Simulation summary

melt-quenched amorphous SiB4.375C7.125 (density 2.946 g/cm³)
functional: r2SCAN+rVV10
remark: a learned potential made the glass; the glass is under strong stress; this method failed its lab check; its conductivities tend to be low
κAF at 600 K: 2.45 W/m·K